First-principles data

## C (carbon) (Fmmm), shear strain of +1.5% between the [010] and [001] directions
rVV10 results
lowest ω_opt(Γ) (< 0 if imaginary): 861.6 cm-1

## Mg5Co9P7 (P-6)
PET-OMat-S (machine-learned potential) results
lowest ω_opt(Γ) (< 0 if imaginary): 105.5 cm-1

## corundum-type gallium oxide
PET-OMAD-S (machine-learned potential) results
lowest ω_opt(Γ) (< 0 if imaginary): 145.6 cm-1

## ordered BeS0.8Se0.2 (I-4m2)
LDA results
remark: doubtful
lowest ω_opt(Γ) (< 0 if imaginary): 118.6 cm-1

## RbC8 (P6/mmm)
PET-MAD-S 1.6 (machine-learned potential) results
lowest ω_opt(Γ) (< 0 if imaginary): 59.03 cm-1

## KMgAs (P4/nmm), +3% biaxial (100) strain at constant perpendicular cell length
PBE results
lowest ω_opt(Γ) (< 0 if imaginary): 89.30 cm-1

## HfTi2VO8 (Pmmm)
MACE-MPA-0 (machine-learned potential) results
lowest ω_opt(Γ) (< 0 if imaginary): -167.4 cm-1

## half-Heusler ScAuSn (F-43m), uniaxial strain ∥ [001]: +3%
RPBE results
lowest ω_opt(Γ) (< 0 if imaginary): 135.7 cm-1

## MgGa2As2 (R-3m)
PET-MAD-S 1.6 (machine-learned potential) results
lowest ω_opt(Γ) (< 0 if imaginary): 78.77 cm-1

## HfSSe (P3m1), under biaxial strain of -1.5% in the (0001) plane
rev-vdW-DF2 results
lowest ω_opt(Γ) (< 0 if imaginary): 105.7 cm-1

## O3-NaCoO2 (R-3m), -1.5% uniaxial strain along [0001]
PBEsol results
lowest ω_opt(Γ) (< 0 if imaginary): 207.3 cm-1

## Mg2Pd (P6222)
EAM (force field) results
remark: doubtful: it relaxed to a cell whose proportions differ from the given one's by over 8%
lowest ω_opt(Γ) (< 0 if imaginary): 17.05 cm-1

## PbSb2S2Te2 (R-3m)
rVV10 results
lowest ω_opt(Γ) (< 0 if imaginary): 30.58 cm-1

## Na5Sb5P6H2 (Cm)
PET-OMat-S (machine-learned potential) results
lowest ω_opt(Γ) (< 0 if imaginary): 44.33 cm-1

## ordered KCl0.5Br0.5 (R-3m), under biaxial strain of +0.5% in the (0001) plane
PBEsol results
lowest ω_opt(Γ) (< 0 if imaginary): 84.95 cm-1

## Sr3Ca3Au2Hg2 (Amm2)
PET-OMAD-S (machine-learned potential) results
lowest ω_opt(Γ) (< 0 if imaginary): 41.58 cm-1

## CoMoSi4 (Cmme)
MACE-MPA-0 (machine-learned potential) results
lowest ω_opt(Γ) (< 0 if imaginary): -39.35 cm-1

## Ge2As2Te5 (P-3m1), under biaxial strain of +2.4% in the (0001) plane
LDA results
lowest ω_opt(Γ) (< 0 if imaginary): -78.05 cm-1

## Al5BP6 (Cm)
PBEsol results
lowest ω_opt(Γ) (< 0 if imaginary): 109.5 cm-1
one-third of the trace of the high-frequency dielectric tensor: 9.091

## AlB2-type zirconium diboride
PBE results
lowest ω_opt(Γ) (< 0 if imaginary): 451.1 cm-1

## MnFe2CoPt2 (P2/m)
PET-OMat-S (machine-learned potential) results
lowest ω_opt(Γ) (< 0 if imaginary): 42.25 cm-1

## alpha-quartz SiO2 (P3221), at 1.5 GPa
PBEsol results
lowest ω_opt(Γ) (< 0 if imaginary): 129.2 cm-1
one-third of the trace of the high-frequency dielectric tensor: 2.541
n∞ (orientational average): 1.594
signed birefringence (nε − nω): 0.011
experiment: SiO2 (quartz, P3121) at ambient pressure: refractive index = 1.553 (at 589.3 nm, 293 K), size of the birefringence = 0.0091 (single crystal, at 600 nm); SiO2 (α-quartz, P3121) at ambient pressure: electronic permittivity = 2.4

## ordered WGe0.6Si1.4 (Fmm2)
PET-MAD-S 1.6 (machine-learned potential) results
lowest ω_opt(Γ) (< 0 if imaginary): 95.20 cm-1

## 2H-tungsten diselenide, under biaxial strain of -1% in the (0001) plane
PBE+D3(BJ) results
lowest ω_opt(Γ) (< 0 if imaginary): 27.63 cm-1
one-third of the trace of the high-frequency dielectric tensor: 13.07
n∞ (orientational average): 3.615
experiment: unstrained WSe2 (P63/mmc): refractive index = 4.5

## CuIn2AsS2 (I-4m2)
PET-MAD-S 1.6 (machine-learned potential) results
lowest ω_opt(Γ) (< 0 if imaginary): 50.89 cm-1

## Sn3Ge2 (P4/mbm)
PET-OMat-S (machine-learned potential) results
lowest ω_opt(Γ) (< 0 if imaginary): 24.86 cm-1

## ordered In0.5Ga0.5N (P-4m2)
PBEsol results
lowest ω_opt(Γ) (< 0 if imaginary): 145.7 cm-1

## Cu2InGaO4 (P-3m1)
r²SCAN results
lowest ω_opt(Γ) (< 0 if imaginary): 44.48 cm-1

## Mg2ZrSnO6 (Fm-3m)
PBE results
lowest ω_opt(Γ) (< 0 if imaginary): -299.1 cm-1

## Ag6SiMoO8 (R3)
PBE results
lowest ω_opt(Γ) (< 0 if imaginary): 41.59 cm-1

## BiSbSeTe2 (R3m)
PBE+D3(BJ) results
lowest ω_opt(Γ) (< 0 if imaginary): 45.38 cm-1

## ordered AlSb0.5As0.5 (R3m), -2.4% biaxial (0001) strain at constant perpendicular cell length
PBE results
lowest ω_opt(Γ) (< 0 if imaginary): 55.99 cm-1